{"compound": "Hf3TaCN3", "space_group": "Pm-3m", "method": "SOGGA", "lowest optical phonon at the zone centre (negative if imaginary) [cm⁻¹]": 132.8}
{"compound": "AlLa", "space_group": "Pm-3m", "method": "PET-OMAD-S (machine-learned potential)", "volume [Å³/atom]": 26.0}
{"compound": "Sn3GeS2Se6", "space_group": "P3m1", "system": "uniaxial strain ε = +1.2% along [1-100]", "method": "HSE06+D3(BJ)", "computed smallest direct gap [eV]": 1.098}
{"compound": "NaLiBe2Sb2", "space_group": "P-3m1", "method": "LDA", "computed band gap [eV]": 0.84}